Relaxed structures from a DFT study of Mo substituting for Al at the Σ5 (210)[001] symmetric tilt grain boundary in CsCl-type RuAl

They can include metastable forms and reference structures, such as a clean host or a free molecule. Learned potentials proposed many of the starting structures, and made any amorphous part.

A slab (Al101MoRu102, net moment 1.7 μB), relaxed in r2SCAN with the first 36 atoms held:
204
Lattice="8.9491 0 0 0 13.3405 0 0 0 34.93" pbc="T T F"
Al 1.495 3.651 14.6
Al 4.478 3.651 14.6
Al 7.461 3.651 14.6
Ru 0.003 8.196 14.879
Ru 2.986 8.196 14.879
Ru 5.969 8.196 14.879
Ru 0.003 1.522 14.97
Ru 2.986 1.522 14.97
Ru 5.969 1.522 14.97
Al 1.495 12.817 15.51
Al 4.478 12.817 15.51
Al 7.461 12.817 15.51
Ru 1.495 6.225 15.707
Ru 4.478 6.225 15.707
Ru 7.461 6.225 15.707
Ru 0.003 10.901 16.637
Ru 2.986 10.901 16.637
Ru 5.969 10.901 16.637
Al 1.495 8.833 16.731
Al 4.478 8.833 16.731
Al 7.461 8.833 16.731
Al 1.495 2.046 16.805
Al 4.478 2.046 16.805
Al 7.461 2.046 16.805
Ru 0.003 4.036 16.999
Ru 2.986 4.036 16.999
Ru 5.969 4.036 16.999
Al 1.495 5.83 18.106
Al 4.478 5.83 18.106
Al 7.461 5.83 18.106
Al 1.495 12.474 18.094
Al 4.478 12.474 18.094
Al 7.461 12.474 18.094
Ru 0.003 7.904 18.471
Ru 2.986 7.904 18.471
Ru 5.969 7.904 18.471
Al 1.494 0.735 6.466
Al 4.501 0.723 6.513
Al 7.438 0.723 6.512
Al 1.495 7.348 6.504
Al 4.473 7.351 6.496
Al 7.466 7.351 6.496
Ru 0.005 5.46 7.011
Ru 2.985 5.461 7.011
Ru 5.969 5.472 7.006
Ru 2.99 12.17 7
Ru 5.969 12.168 7.013
Ru 8.947 12.17 7
Al 1.494 10.197 7.643
Al 1.495 3.534 7.71
Al 4.489 3.551 7.72
Al 7.449 3.551 7.72
Al 4.498 10.213 7.696
Al 7.442 10.213 7.695
Ru 0.002 1.575 8.309
Ru 2.987 1.574 8.309
Ru 5.97 1.58 8.32
Ru 0.001 8.244 8.276
Ru 2.989 8.245 8.275
Ru 5.97 8.22 8.268
Al 1.495 6.183 8.996
Al 4.473 6.18 8.996
Al 7.466 6.179 8.996
Mo 1.494 12.806 9
Al 4.493 12.86 9.007
Al 7.445 12.86 9.007
Ru 0.005 4.18 9.688
Ru 2.985 4.18 9.688
Ru 5.969 4.191 9.698
Ru 0.002 10.851 9.679
Ru 2.987 10.85 9.68
Ru 5.969 10.864 9.683
Al 4.504 8.844 10.328
Al 7.435 8.844 10.329
Al 1.494 8.856 10.325
Al 1.495 2.233 10.413
Al 4.481 2.238 10.414
Al 7.457 2.238 10.414
Ru 0.001 0.219 10.998
Ru 2.988 0.219 10.998
Ru 5.97 0.226 10.991
Ru 5.97 6.841 10.98
Ru 0.003 6.854 10.973
Ru 2.987 6.854 10.973
Al 1.495 4.869 11.645
Al 4.469 4.867 11.647
Al 7.471 4.866 11.647
Al 1.495 11.539 11.668
Al 4.492 11.546 11.651
Al 7.447 11.545 11.651
Ru 0.001 9.56 12.327
Ru 2.99 9.56 12.326
Ru 5.969 9.552 12.344
Ru 0.004 2.949 12.461
Ru 2.986 2.95 12.461
Ru 5.97 2.965 12.463
Al 4.476 7.549 12.892
Al 7.463 7.549 12.893
Al 1.495 7.556 12.889
Al 1.495 0.893 12.965
Al 4.492 0.898 12.969
Al 7.446 0.898 12.969
Ru 0.002 12.211 13.641
Ru 2.988 12.211 13.641
Ru 5.969 12.206 13.649
Ru 0.004 5.59 13.728
Ru 2.985 5.59 13.728
Ru 5.969 5.589 13.73
Al 1.495 10.281 14.359
Al 4.475 10.283 14.358
Al 7.464 10.283 14.358
Ru 0.003 1.187 18.533
Ru 2.986 1.187 18.533
Ru 5.969 1.187 18.533
Al 1.495 3.24 19.198
Al 4.478 3.24 19.198
Al 7.461 3.24 19.198
Al 1.495 9.862 19.256
Al 4.478 9.863 19.254
Al 7.461 9.863 19.254
Ru 0.004 5.191 19.944
Ru 2.986 5.191 19.944
Ru 5.97 5.19 19.943
Ru 0.004 11.814 19.919
Ru 2.986 11.814 19.919
Ru 5.97 11.814 19.918
Al 1.495 0.504 20.577
Al 4.478 0.504 20.577
Al 7.461 0.504 20.577
Al 1.495 7.211 20.564
Al 4.479 7.21 20.562
Al 7.461 7.21 20.563
Ru 0.003 2.506 21.189
Ru 2.986 2.506 21.189
Ru 5.97 2.506 21.188
Ru 0.002 9.168 21.23
Ru 2.989 9.169 21.229
Ru 5.97 9.169 21.23
Al 1.495 4.488 21.914
Al 4.479 4.487 21.914
Al 7.46 4.488 21.914
Al 1.495 11.144 21.946
Al 4.479 11.145 21.946
Al 7.461 11.145 21.946
Ru 0.002 6.517 22.577
Ru 2.988 6.517 22.575
Ru 5.97 6.516 22.574
Ru 0.004 13.147 22.566
Ru 2.986 13.147 22.566
Ru 5.97 13.147 22.566
Al 1.495 1.827 23.182
Al 4.48 1.827 23.181
Al 7.459 1.827 23.182
Al 1.496 8.498 23.22
Al 4.482 8.495 23.232
Al 7.456 8.495 23.232
Ru 0.001 3.82 23.886
Ru 2.988 3.82 23.885
Ru 5.969 3.822 23.887
Ru 0.004 10.452 23.942
Ru 2.987 10.453 23.942
Ru 5.97 10.454 23.944
Al 1.496 5.827 24.503
Al 4.482 5.831 24.51
Al 7.456 5.831 24.51
Al 1.495 12.466 24.57
Al 4.479 12.463 24.568
Al 7.461 12.463 24.568
Ru 0.001 1.121 25.17
Ru 2.99 1.12 25.17
Ru 5.97 1.118 25.172
Ru 0.014 7.797 25.363
Ru 2.978 7.797 25.363
Ru 5.97 7.791 25.382
Al 1.497 3.061 25.828
Al 4.488 3.072 25.835
Al 7.451 3.072 25.835
Al 1.497 9.877 25.921
Al 4.477 9.862 25.924
Al 7.463 9.862 25.924
Ru 0.009 5.102 26.471
Ru 2.983 5.104 26.473
Ru 5.97 5.136 26.498
Ru 0.001 11.91 26.662
Ru 2.992 11.911 26.662
Ru 5.971 11.904 26.663
Al 1.496 0.567 27.178
Al 4.482 0.569 27.184
Al 7.458 0.569 27.184
Ru 1.493 7.079 27.326
Ru 4.421 7.084 27.336
Ru 7.522 7.084 27.334
Ru 0.005 2.545 27.847
Ru 2.987 2.545 27.849
Ru 5.97 2.547 27.859
Ru 0.021 9.134 27.889
Ru 2.971 9.132 27.89
Ru 5.971 9.09 27.878
Al 1.495 4.474 28.375
Al 4.473 4.477 28.382
Al 7.468 4.476 28.38
Al 4.485 11.037 28.425
Al 7.456 11.038 28.426
Al 1.497 11.072 28.432

A slab (Al101MoRu102, net moment 1 μB), relaxed in r2SCAN with the first 36 atoms held:
204
Lattice="8.9491 0 0 0 13.3405 0 0 0 34.93" pbc="T T F"
Al 1.495 3.651 14.6
Al 4.478 3.651 14.6
Al 7.461 3.651 14.6
Ru 0.003 8.196 14.879
Ru 2.986 8.196 14.879
Ru 5.969 8.196 14.879
Ru 0.003 1.522 14.97
Ru 2.986 1.522 14.97
Ru 5.969 1.522 14.97
Al 1.495 12.817 15.51
Al 4.478 12.817 15.51
Al 7.461 12.817 15.51
Ru 1.495 6.225 15.707
Ru 4.478 6.225 15.707
Ru 7.461 6.225 15.707
Ru 0.003 10.901 16.637
Ru 2.986 10.901 16.637
Ru 5.969 10.901 16.637
Al 1.495 8.833 16.731
Al 4.478 8.833 16.731
Al 7.461 8.833 16.731
Al 1.495 2.046 16.805
Al 4.478 2.046 16.805
Al 7.461 2.046 16.805
Ru 0.003 4.036 16.999
Ru 2.986 4.036 16.999
Ru 5.969 4.036 16.999
Al 1.495 5.83 18.106
Al 4.478 5.83 18.106
Al 7.461 5.83 18.106
Al 1.495 12.474 18.094
Al 4.478 12.474 18.094
Al 7.461 12.474 18.094
Ru 0.003 7.904 18.471
Ru 2.986 7.904 18.471
Ru 5.969 7.904 18.471
Al 1.494 0.7 6.54
Al 4.478 0.7 6.54
Al 7.461 0.7 6.54
Al 1.495 7.336 6.501
Al 4.478 7.336 6.501
Al 7.461 7.336 6.501
Ru 0.003 5.449 7.019
Ru 2.986 5.449 7.019
Ru 5.969 5.449 7.019
Ru 0.003 12.149 7.021
Ru 2.986 12.149 7.021
Ru 5.969 12.149 7.021
Al 1.495 3.527 7.738
Al 4.478 3.527 7.738
Al 7.461 3.527 7.738
Al 1.495 10.204 7.707
Al 4.478 10.204 7.706
Al 7.461 10.204 7.706
Ru 0.003 1.567 8.327
Ru 2.986 1.567 8.327
Ru 5.969 1.567 8.327
Ru 0.003 8.225 8.272
Ru 2.986 8.225 8.272
Ru 5.969 8.225 8.272
Al 1.495 6.178 9.001
Al 4.478 6.178 9.001
Al 7.461 6.178 9.002
Al 1.495 12.86 9.025
Al 4.478 12.86 9.025
Al 7.461 12.86 9.025
Ru 0.003 4.186 9.704
Ru 2.986 4.186 9.704
Ru 5.969 4.186 9.704
Ru 0.003 10.868 9.675
Ru 2.986 10.868 9.675
Ru 5.969 10.868 9.674
Al 1.495 8.878 10.322
Al 4.478 8.878 10.322
Al 7.461 8.878 10.322
Al 1.495 2.233 10.421
Al 4.478 2.233 10.421
Al 7.461 2.233 10.421
Ru 0.004 0.225 11
Ru 2.986 0.225 11
Ru 5.97 0.225 11
Ru 0.004 6.863 10.974
Ru 2.987 6.863 10.974
Ru 5.97 6.863 10.974
Al 1.495 4.878 11.65
Al 4.478 4.878 11.65
Al 7.461 4.878 11.65
Al 1.495 11.549 11.64
Al 4.478 11.549 11.64
Al 7.461 11.549 11.64
Ru 0.004 9.561 12.336
Ru 2.986 9.561 12.336
Ru 5.97 9.561 12.336
Ru 0.004 2.964 12.469
Ru 2.987 2.964 12.469
Ru 5.97 2.963 12.469
Al 1.495 7.555 12.891
Al 4.478 7.556 12.891
Al 7.461 7.556 12.891
Al 1.495 0.892 12.957
Al 4.478 0.892 12.957
Al 7.461 0.892 12.957
Ru 0.003 12.207 13.645
Ru 2.986 12.207 13.645
Ru 5.969 12.207 13.644
Ru 0.004 5.592 13.73
Ru 2.986 5.592 13.73
Ru 5.97 5.592 13.73
Al 1.495 10.282 14.362
Al 4.478 10.282 14.361
Al 7.461 10.282 14.361
Ru 0.004 1.187 18.536
Ru 2.986 1.187 18.536
Ru 5.969 1.187 18.535
Al 1.495 3.24 19.198
Al 4.479 3.239 19.201
Al 7.46 3.239 19.201
Al 1.495 9.859 19.26
Al 4.476 9.86 19.257
Al 7.463 9.86 19.257
Ru 0.004 5.19 19.945
Ru 2.987 5.19 19.945
Ru 5.97 5.19 19.945
Ru 0.003 11.812 19.913
Ru 2.987 11.813 19.913
Ru 5.97 11.814 19.908
Al 1.495 0.494 20.586
Al 4.478 0.499 20.581
Al 7.461 0.499 20.581
Al 1.495 7.208 20.564
Al 4.476 7.21 20.564
Al 7.464 7.21 20.564
Ru 0.005 2.498 21.19
Ru 2.985 2.498 21.19
Ru 5.97 2.501 21.192
Ru 0.006 9.171 21.241
Ru 2.985 9.171 21.241
Ru 5.97 9.163 21.227
Al 1.495 4.484 21.912
Al 4.475 4.48 21.913
Al 7.464 4.48 21.913
Al 1.495 11.148 21.93
Al 4.497 11.151 21.922
Al 7.442 11.15 21.922
Ru 0.002 6.511 22.577
Ru 2.988 6.511 22.577
Ru 5.97 6.507 22.574
Ru 2.991 13.132 22.574
Ru 5.97 13.15 22.573
Ru 8.948 13.131 22.575
Al 1.495 1.816 23.191
Al 4.469 1.821 23.188
Al 7.47 1.821 23.188
Al 1.495 8.477 23.233
Al 4.483 8.487 23.219
Al 7.456 8.487 23.219
Ru 0.009 3.814 23.887
Ru 2.98 3.813 23.886
Ru 5.97 3.811 23.883
Ru 0 10.458 23.944
Ru 2.99 10.458 23.944
Ru 5.97 10.451 23.942
Al 1.495 5.823 24.508
Al 4.477 5.806 24.501
Al 7.463 5.807 24.502
Al 1.495 12.49 24.563
Al 4.492 12.476 24.579
Al 7.447 12.476 24.579
Ru 0.003 1.114 25.195
Ru 2.987 1.114 25.195
Ru 5.97 1.135 25.178
Ru 3.003 7.789 25.369
Ru 5.969 7.786 25.359
Ru 8.938 7.789 25.37
Al 1.495 3.079 25.843
Al 4.459 3.074 25.829
Al 7.481 3.075 25.829
Mo 1.496 9.878 25.949
Al 4.501 9.874 25.933
Al 7.44 9.872 25.934
Ru 0.006 5.146 26.497
Ru 2.985 5.145 26.496
Ru 5.97 5.093 26.461
Ru 0.014 11.903 26.67
Ru 2.978 11.904 26.669
Ru 5.971 11.927 26.679
Al 1.496 0.585 27.22
Al 4.494 0.6 27.203
Al 7.446 0.6 27.204
Ru 4.569 7.089 27.343
Ru 7.369 7.089 27.342
Ru 1.497 7.083 27.359
Ru 5.97 2.587 27.848
Ru 2.992 2.567 27.863
Ru 8.948 2.567 27.863
Ru 8.935 9.149 27.897
Ru 3.006 9.15 27.897
Ru 5.97 9.159 27.897
Al 1.496 4.487 28.403
Al 4.478 4.509 28.387
Al 7.462 4.51 28.387
Al 1.496 11.072 28.513
Al 4.492 11.082 28.46
Al 7.449 11.08 28.46
